Within r2SCAN+rVV10, a surface Zr atom (bonded to 6 O, and to Cl of the adsorbate; 0.9 Å below the adsorbate-free surface's top heavy atom; one of 2 alike) beside intact adsorbed SiCl4 on clean (-111) face of ZrO2 in the monoclinic phase (adsorption density 0.75 nm⁻²) (remark: at best metastable, as a reacted form is lower) is found to have a distance from Zr to its nearest bonded O neighbour of 2.05 Å, a maximum Zr–O bond length of 2.29 Å and a distance from surface Zr to the bonded Cl atom of the adsorbate of 2.68 Å.